With r²SCAN+rVV10, we obtain for a 2D form of CrBr2 (space group C2/m) (2 ML) (remark: not the ground state) an electron affinity of 4.38 eV. With GGA-PBE, we obtain for a (110)-oriented Ca4ZnO5 surface (space group I4/m) (5.3 Å slab) an electron affinity of 1.46 eV.